DFT results

At the MACE-MPA-0 (machine-learned potential) level, WVN (space group P31m, no. 157) shows a shear modulus (Hill average) of 59.78 GPa, a Young's modulus (Hill average) of 165.1 GPa, an elastic constant C11 of 320.2 GPa, an elastic constant C12 of 197.5 GPa, an elastic constant C13 of 186.6 GPa and an elastic constant C33 of 300.7 GPa.